YPtSn2 (Cmcm) by r²SCAN → abs. cross section per particle volume (small sphere in water, 400–700 nm) 15 μm²/μm³, abs. cross section per particle volume (small sphere in water, 700–1350 nm) 6.0 μm²/μm³
Co$_2$PdRhO$_6$ (R3, no. 146) by r2SCAN+U → μ$_{0M}$ 0.35 T